DFT results

tetragonal HfO2, (100) surface, thickness t = 7.1 Å
functional: revPBE
surface formation energy: 0.73 J/m^2

In1 N3 Sc1 Y1 in P3m1, (11-20) surface, thickness t = 8.3 Å
functional: r²SCAN
remark: doubtful: it includes the strain energy of another functional's geometry
surface formation energy: 2.29 J/m^2